Simulation summary

With a collision-limit estimate on r2SCAN-D4//PBE0-D3(BJ), we obtain for the gas-phase reaction TaF2(OH)3 → TaF(OH)3 + F (remark: not checked against measurements) a log10 of an upper bound on the high-pressure rate constant in s⁻¹ (200 °C) of -47.2, a log10 of an upper bound on the high-pressure rate constant in s⁻¹ (300 °C) of -35.7 and a log10 of an upper bound on the high-pressure rate constant in s⁻¹ (400 °C) of -27.6. With a collision-limit estimate on CCSD(T)//PBE0-D3(BJ), we obtain for the gas-phase reaction WOF4(NHMe2) → WOF4 + HNMe2 (remark: not checked against measurements) a log10 of an upper bound on the high-pressure rate constant in s⁻¹ (200 °C) of 4.5, a log10 of an upper bound on the high-pressure rate constant in s⁻¹ (300 °C) of 6.9 and a log10 of an upper bound on the high-pressure rate constant in s⁻¹ (400 °C) of 8.6. Calculations on the gas-phase reaction CH3Br → CH2Br + H with a collision-limit estimate on PBE0-D3(BJ) (remark: not checked against measurements) yield a log10 of an upper bound on the high-pressure rate constant in s⁻¹ (200 °C) of -27.3, a log10 of an upper bound on the high-pressure rate constant in s⁻¹ (300 °C) of -19.5 and a log10 of an upper bound on the high-pressure rate constant in s⁻¹ (400 °C) of -13.9. With a collision-limit estimate on ωB97M-V//PBE0-D3(BJ), we obtain for the gas-phase reaction Sc(MeCp)3 → Sc(MeCp)2 + MeCp (remark: not checked against measurements) a log10 of an upper bound on the high-pressure rate constant in s⁻¹ (200 °C) of -10.9, a log10 of an upper bound on the high-pressure rate constant in s⁻¹ (300 °C) of -5.3 and a log10 of an upper bound on the high-pressure rate constant in s⁻¹ (400 °C) of -1.4. Calculations on the gas-phase reaction [CuCl]2 → 2 CuCl with a collision-limit estimate on r2SCAN-D4//PBE0-D3(BJ) (remark: not checked against measurements) yield a log10 of an upper bound on the high-pressure rate constant in s⁻¹ (200 °C) of -8.3, a log10 of an upper bound on the high-pressure rate constant in s⁻¹ (300 °C) of -3.9 and a log10 of an upper bound on the high-pressure rate constant in s⁻¹ (400 °C) of -0.9. Calculations on the gas-phase reaction ReO3(NH2) → ReO3 + NH2 with a collision-limit estimate on CCSD(T)//PBE0-D3(BJ) (remark: not checked against measurements) yield a log10 of an upper bound on the high-pressure rate constant in s⁻¹ (200 °C) of -23.7, a log10 of an upper bound on the high-pressure rate constant in s⁻¹ (300 °C) of -16.4 and a log10 of an upper bound on the high-pressure rate constant in s⁻¹ (400 °C) of -11.4. With a collision-limit estimate on CCSD(T)//PBE0-D3(BJ), we obtain for the gas-phase reaction BMe2Ph → BMe2 + Ph (remark: not checked against measurements) a log10 of an upper bound on the high-pressure rate constant in s⁻¹ (200 °C) of -33.9, a log10 of an upper bound on the high-pressure rate constant in s⁻¹ (300 °C) of -24.5 and a log10 of an upper bound on the high-pressure rate constant in s⁻¹ (400 °C) of -17.9. With a collision-limit estimate on PBE0-D3(BJ), we obtain for the gas-phase reaction Ti(NMe2)(OH)3 → Ti(NMe2)(OH)2 + OH (remark: not checked against measurements) a log10 of an upper bound on the high-pressure rate constant in s⁻¹ (200 °C) of -30.1, a log10 of an upper bound on the high-pressure rate constant in s⁻¹ (300 °C) of -21.8 and a log10 of an upper bound on the high-pressure rate constant in s⁻¹ (400 °C) of -16.0. Calculations on the gas-phase reaction GeHBr3 → GeHBr2 + Br with a collision-limit estimate on CCSD(T)//PBE0-D3(BJ) (remark: not checked against measurements) yield a log10 of an upper bound on the high-pressure rate constant in s⁻¹ (200 °C) of -18.1, a log10 of an upper bound on the high-pressure rate constant in s⁻¹ (300 °C) of -11.9 and a log10 of an upper bound on the high-pressure rate constant in s⁻¹ (400 °C) of -7.6. Calculations on the gas-phase reaction VCl → V + Cl with a collision-limit estimate on CCSD(T)//PBE0-D3(BJ) (remark: not checked against measurements; a ground state's spin is unsure; a large T1 diagnostic) yield a log10 of an upper bound on the high-pressure rate constant in s⁻¹ (200 °C) of -29.6, a log10 of an upper bound on the high-pressure rate constant in s⁻¹ (300 °C) of -21.8 and a log10 of an upper bound on the high-pressure rate constant in s⁻¹ (400 °C) of -16.4. With a collision-limit estimate on ωB97M-V//PBE0-D3(BJ), we obtain for the gas-phase reaction AlH2(NEtMe) → AlH(NEtMe) + H (remark: not checked against measurements) a log10 of an upper bound on the high-pressure rate constant in s⁻¹ (200 °C) of -24.2, a log10 of an upper bound on the high-pressure rate constant in s⁻¹ (300 °C) of -17.1 and a log10 of an upper bound on the high-pressure rate constant in s⁻¹ (400 °C) of -12.2. Calculations on the gas-phase reaction NbF4(NH2) → NbF4 + NH2 with a collision-limit estimate on r2SCAN-D4//PBE0-D3(BJ) (remark: not checked against measurements) yield a log10 of an upper bound on the high-pressure rate constant in s⁻¹ (200 °C) of -19.5, a log10 of an upper bound on the high-pressure rate constant in s⁻¹ (300 °C) of -12.9 and a log10 of an upper bound on the high-pressure rate constant in s⁻¹ (400 °C) of -8.2. With a collision-limit estimate on ωB97M-V//PBE0-D3(BJ), we obtain for the gas-phase reaction PdCp(allyl) → Pd(allyl) + Cp (remark: not checked against measurements; unsure, as CCSD(T) disagrees) a log10 of an upper bound on the high-pressure rate constant in s⁻¹ (200 °C) of -12.7, a log10 of an upper bound on the high-pressure rate constant in s⁻¹ (300 °C) of -6.9 and a log10 of an upper bound on the high-pressure rate constant in s⁻¹ (400 °C) of -2.8. Calculations on the gas-phase reaction ZnCl(NH2) → ZnCl + NH2 with a collision-limit estimate on PBE0-D3(BJ) (remark: not checked against measurements) yield a log10 of an upper bound on the high-pressure rate constant in s⁻¹ (200 °C) of -18.9, a log10 of an upper bound on the high-pressure rate constant in s⁻¹ (300 °C) of -12.6 and a log10 of an upper bound on the high-pressure rate constant in s⁻¹ (400 °C) of -8.1. With a collision-limit estimate on CCSD(T)//PBE0-D3(BJ), we obtain for the gas-phase reaction Si(NSi2H6)(OMe)3 → Si(OMe)3 + NSi2H6 (NSi2H6: disilylamido) (remark: not checked against measurements) a log10 of an upper bound on the high-pressure rate constant in s⁻¹ (200 °C) of -37.1, a log10 of an upper bound on the high-pressure rate constant in s⁻¹ (300 °C) of -27.1 and a log10 of an upper bound on the high-pressure rate constant in s⁻¹ (400 °C) of -20.1. Calculations on the gas-phase reaction InCl3(NHMe2) → InCl3 + HNMe2 with a collision-limit estimate on ωB97M-V//PBE0-D3(BJ) (remark: not checked against measurements) yield a log10 of an upper bound on the high-pressure rate constant in s⁻¹ (200 °C) of 2.2, a log10 of an upper bound on the high-pressure rate constant in s⁻¹ (300 °C) of 5.1 and a log10 of an upper bound on the high-pressure rate constant in s⁻¹ (400 °C) of 7.0. With a collision-limit estimate on PBE0-D3(BJ), we obtain for the gas-phase reaction Si(tBu)F3 → SiF3 + tBu (remark: not checked against measurements) a log10 of an upper bound on the high-pressure rate constant in s⁻¹ (200 °C) of -19.3, a log10 of an upper bound on the high-pressure rate constant in s⁻¹ (300 °C) of -12.4 and a log10 of an upper bound on the high-pressure rate constant in s⁻¹ (400 °C) of -7.6. With a collision-limit estimate on ωB97M(2)//PBE0-D3(BJ), we obtain for the gas-phase reaction Ti(CF3)(NMe2)3 → Ti(CF3)(NMe2)2 + NMe2 (remark: not checked against measurements; a species has a lower, rearranged form) a log10 of an upper bound on the high-pressure rate constant in s⁻¹ (200 °C) of -19.6, a log10 of an upper bound on the high-pressure rate constant in s⁻¹ (300 °C) of -12.5 and a log10 of an upper bound on the high-pressure rate constant in s⁻¹ (400 °C) of -7.6. Calculations on the gas-phase reaction Ta(CH2Ph)Cl4 → TaCl4 + CH2Ph with a collision-limit estimate on PBE0-D3(BJ) (remark: not checked against measurements) yield a log10 of an upper bound on the high-pressure rate constant in s⁻¹ (200 °C) of -0.2, a log10 of an upper bound on the high-pressure rate constant in s⁻¹ (300 °C) of 3.3 and a log10 of an upper bound on the high-pressure rate constant in s⁻¹ (400 °C) of 5.8. With a collision-limit estimate on ωB97M(2)//PBE0-D3(BJ), we obtain for the gas-phase reaction Y(tBu)3 → Y(tBu)2 + tBu (remark: not checked against measurements) a log10 of an upper bound on the high-pressure rate constant in s⁻¹ (200 °C) of -6.0, a log10 of an upper bound on the high-pressure rate constant in s⁻¹ (300 °C) of -1.4 and a log10 of an upper bound on the high-pressure rate constant in s⁻¹ (400 °C) of 1.9. Calculations on the gas-phase reaction TaH → Ta + H with a collision-limit estimate on CCSD(T)//PBE0-D3(BJ) (remark: not checked against measurements; spin-orbit coupling is treated only roughly; a ground state's spin is unsure) yield a log10 of an upper bound on the high-pressure rate constant in s⁻¹ (200 °C) of -9.5, a log10 of an upper bound on the high-pressure rate constant in s⁻¹ (300 °C) of -5.3 and a log10 of an upper bound on the high-pressure rate constant in s⁻¹ (400 °C) of -2.2. With a collision-limit estimate on r2SCAN-D4//PBE0-D3(BJ), we obtain for the gas-phase reaction AlF3(PH3) → AlF3 + PH3 (remark: not checked against measurements) a log10 of an upper bound on the high-pressure rate constant in s⁻¹ (200 °C) of 7.3, a log10 of an upper bound on the high-pressure rate constant in s⁻¹ (300 °C) of 8.9 and a log10 of an upper bound on the high-pressure rate constant in s⁻¹ (400 °C) of 10.1. Calculations on the gas-phase reaction WEt5 → WEt4 + Et with a collision-limit estimate on ωB97M-V//PBE0-D3(BJ) (remark: not checked against measurements) yield a log10 of an upper bound on the high-pressure rate constant in s⁻¹ (200 °C) of 3.4, a log10 of an upper bound on the high-pressure rate constant in s⁻¹ (300 °C) of 6.3 and a log10 of an upper bound on the high-pressure rate constant in s⁻¹ (400 °C) of 8.3. Calculations on the gas-phase reaction InMe2(tBu) → InMe2 + tBu with a collision-limit estimate on ωB97M(2)//PBE0-D3(BJ) (remark: not checked against measurements) yield a log10 of an upper bound on the high-pressure rate constant in s⁻¹ (200 °C) of -5.5, a log10 of an upper bound on the high-pressure rate constant in s⁻¹ (300 °C) of -1.2 and a log10 of an upper bound on the high-pressure rate constant in s⁻¹ (400 °C) of 1.8.